DFT results

## trigonal ZnB₂₈N₂₈ [P321]
r²SCAN+D4 results
calculated density: 2.01 g/cm^3
formation energy ΔE_cp relative to the most competing phases: 39 meV per atom

## orthorhombic ZnIBr [I2₁2₁2₁]
HSE06 results
calculated band-gap energy: 4.2 eV

## monoclinic Mg₂VN₃ [C2/m]
r2SCAN results
calculated density: 4.17 g/cm^3
formation energy ΔE_cp relative to the most competing phases: 118 meV per atom
crystal binding energy relative to isolated atoms: 4.79 eV per atom

## hexagonal Zr₅Sn₃ [P6₃/mcm]
r²SCAN+rVV10, from the Fermi surface results
⟨ω_p⟩: 2.48 eV

## Na3VS4 [I-43m]
r2SCAN results
total (electronic + ionic) dielectric constant: 13

## tetragonal BaPd₂SbAs [I4mm]
r²SCAN+rVV10 results
calculated density: 8.00 g/cm^3
formation energy ΔE_cp relative to the most competing phases: 28 meV per atom
crystal binding energy relative to isolated atoms: 4.24 eV per atom
DOS at the Fermi level: 0.40 per eV per atom

## rhombohedral Ca₂HgN [R3̄m]
r²SCAN+rVV10 results
V/N: 22 A^3/atom

## tetragonal Zr₂Ag₂Tl [I4/mmm]
r2SCAN results
flat-surface solar absorptance: 42 %
−ε′/ε″ (300 nm): 0.00
reflectance (300 nm): 39 %
T_vis (daylight, 10 nm thick film): 26 %
polarization contrast in reflectance at 300 nm: 2 points
second-highest principal plasma energy divided by the highest: 1

## TaBi2 [C2/m]
r2SCAN results
calculated band-gap energy: 0.0 eV

## hexagonal YPtSi [P6̄m2]
r2SCAN results
net magnetic moment μ: 0.0 μB/atom

## monoclinic BaPbO₂ [Pm]
r2SCAN results
net magnetic moment μ: 0.0 μB/atom

## In2IBr [P4/mmm]
HSE06 results
calculated band-gap energy: 1.2 eV